Computed values

Crystal  Space group  System  Theory  Formation energy E_f [eV]
2H-tungsten(IV) selenide  P6₃/mmc  W_Se×, 24-site supercell, μ_W at the W-rich limit  r2SCAN+rVV10  5.36